{"formula": "orthorhombic Zr3Ge3N8", "sg": "Imm2", "xc": "PBE", "electron effective mass [mₑ]": 0.26}